{"formula": "cubic Ni3Al intermetallic", "sg": "Pm-3m", "case": "randomly distributed substitutional Al on Ni sites, starting from ferromagnetic order, with defects on 16% of nickel positions, or 12.0 out of 100 sites in the crystal", "xc": "DFT (PBEsol)", "minimum interatomic distance r_min for Al-Al pairs [angstrom]": 2.51, "minimum Al–Ni nearest-neighbor distance [angstrom]": 2.32, "minimum interatomic distance r_min for Ni-Ni pairs [angstrom]": 2.40}
{"formula": "cubic Nb3Al intermetallic", "sg": "Pm-3n", "case": "anti-site disordering, long-range order parameter S = 0.75, with 1 fully ordered and 0 fully disordered", "xc": "DFT (PBEsol)", "minimum interatomic distance r_min for Al-Al pairs [angstrom]": 2.56, "minimum Al–Nb nearest-neighbor distance [angstrom]": 2.61, "minimum interatomic distance r_min for Nb-Nb pairs [angstrom]": 2.49}
{"formula": "cubic NiAl intermetallic", "sg": "Pm-3m", "case": "randomly distributed substitutional Zn on Al sites, concentration 50% on the aluminum sublattice, 25.0 per 100 sites overall", "xc": "DFT (PBEsol)", "minimum interatomic distance r_min for Al-Al pairs [angstrom]": 2.84, "minimum Al–Zn nearest-neighbor distance [angstrom]": 2.83, "minimum Al–Ni nearest-neighbor distance [angstrom]": 2.44, "minimum interatomic distance r_min for Zn-Zn pairs [angstrom]": 2.82, "minimum Zn–Ni nearest-neighbor distance [angstrom]": 2.46, "minimum interatomic distance r_min for Ni-Ni pairs [angstrom]": 2.76}